DFT results

- N_O in amorphous In-Ga-Zn-O (In:Ga:Zn = 1:1:4), O site originally coordinated by four Zn atoms at 1.94, 1.99, 2.01 and 2.02 Å: DD-PBE0 (remark: a learned potential made the glass; not checked against measurements, and a related check on crystals missed; a single hole may be bound too weakly; one site in one model; may include the glass's own relaxation; includes a lasting rearrangement of the glass) donor level (+/0) below Ec 1.11 eV, donor level (+/0) above Ev 2.19 eV